First-principles data

compound & symmetry & system & functional & remark & result \\
\hline
Pd3Se2 & Cmcm & S substituting for Se (8-fold site), 1 in 12 & GGA-PBEsol & - & electronic density of states near the Fermi level (within about 0.4 eV) 0.604 states/eV per atom \\
MgFeSn2O6 & R3 & neutral Sn interstitial, 40-atom cell & r²SCAN & - & electronic density of states near the Fermi level (within about 0.4 eV) 0.104 states/eV per atom; spin polarization ratio near the Fermi energy -95.66 %; total magnetic moment per cell 16 μ_B; highest spin moment of any atom 3.506 μ_B \\
monoclinic Al4AgNiCo2 & No. 12 & Ir substitutional on Co, 1 of 8 replaced & LDA & - & electronic density of states near the Fermi level (within about 0.4 eV) 0.463 states/eV per atom \\
tetragonal Cu2Mg2Ca & No. 139 & neutral Ca-on-Cu antisite defect, 25-atom simulation cell & OFR2 & - & electronic density of states near the Fermi level (within about 0.4 eV) 0.513 states/eV per atom \\
tetragonal Al2CoLaMg & No. 123 & neutral Al-site vacancy, 30-atom simulation cell & HSE & - & electronic density of states near the Fermi level (within about 0.4 eV) 0.382 states/eV per atom \\
orthorhombic ZnCo2Y6 & No. 71 & - & r²SCAN & - & electronic density of states near the Fermi level (within about 0.4 eV) 0.974 states/eV per atom \\
IrGaAl4 & Fddd & - & N12 & - & electronic density of states near the Fermi level (within about 0.4 eV) 0.312 states/eV per atom \\
trigonal InAg2Au & No. 164 & - & r²SCAN & doubtful & electronic density of states near the Fermi level (within about 0.4 eV) 0.263 states/eV per atom \\
rhombohedral PtB & No. 166 & Ga substitutional on B, 1 of 14 replaced & vdW-DF3-opt2 & - & electronic density of states near the Fermi level (within about 0.4 eV) 0.294 states/eV per atom \\
hexagonal PdLa2Sb2 & No. 186 & neutral interstitial Pd, 40-atom simulation cell & HSE & - & electronic density of states near the Fermi level (within about 0.4 eV) 0.130 states/eV per atom \\
YIn7 & Fm-3m & Ga substituting for In (next to 12 In), 1 in 28 & AM05 & - & electronic density of states near the Fermi level (within about 0.4 eV) 0.471 states/eV per atom \\
Ni15SiAl16 & Fm-3m & - & LDA (VWN) & - & electronic density of states near the Fermi level (within about 0.4 eV) 0.366 states/eV per atom \\
orthorhombic La6AlLuO2 & No. 51 & - & HSE & - & electronic density of states near the Fermi level (within about 0.4 eV) 0.656 states/eV per atom \\
tetragonal W4VTa & No. 123 & neutral Ta-on-W antisite defect (next to 4 Ta, 1 V and 9 W), 24-atom simulation cell & LAK & - & electronic density of states near the Fermi level (within about 0.4 eV) 0.566 states/eV per atom \\
trigonal NbAlCN & No. 156 & - & HSE & - & electronic density of states near the Fermi level (within about 0.4 eV) 0.122 states/eV per atom \\
trigonal IrMgSrO6 & No. 149 & neutral interstitial Mg, 27-atom simulation cell & HSE & doubtful: the run may have ended in a false, metastable or unconverged electronic or spin state & electronic density of states near the Fermi level (within about 0.4 eV) 0.228 states/eV per atom \\
monoclinic V3TiC2As2 & No. 8 & - & HSE & doubtful: the average over energy may be far from the value at the Fermi level itself, and can even change the other way & electronic density of states near the Fermi level (within about 0.4 eV) 0.292 states/eV per atom \\
Fe3Ir13 & Amm2 & neutral Ir vacancy (site 2 of 7), 32-atom cell & GGA-PBEsol & - & electronic density of states near the Fermi level (within about 0.4 eV) 1.072 states/eV per atom; spin polarization ratio near the Fermi energy 0.77 %; highest spin moment of any atom 2.260 μ_B \\
tetragonal Ni2CoSb & No. 123 & Sn substitutional on Sb, 12.5% Sn-doped & optB88-vdW & - & electronic density of states near the Fermi level (within about 0.4 eV) 0.945 states/eV per atom \\
hexagonal ordered TaAs0.4P0.6 & No. 187 & B substitutional on P (site 2 of 2), 1 of 9 replaced & r2SCAN+SOC & - & electronic density of states near the Fermi level (within about 0.4 eV) 0.350 states/eV per atom \\
tetragonal Zn2PdIr2FeTi2 & No. 115 & - & HSE & - & electronic density of states near the Fermi level (within about 0.4 eV) 0.172 states/eV per atom \\
tetragonal WNb2Si2 & No. 127 & - & revTPSS & - & electronic density of states near the Fermi level (within about 0.4 eV) 0.588 states/eV per atom \\
orthorhombic Nb6TaHf & No. 38 & neutral Ta-on-Nb antisite defect (site 2 of 4), 32-atom simulation cell & r2SCAN+SOC & - & electronic density of states near the Fermi level (within about 0.4 eV) 1.336 states/eV per atom \\
tetragonal Ag2LaO4 & No. 88 & neutral He interstitial, 28-atom simulation cell & HSE & - & electronic density of states near the Fermi level (within about 0.4 eV) 0.294 states/eV per atom \\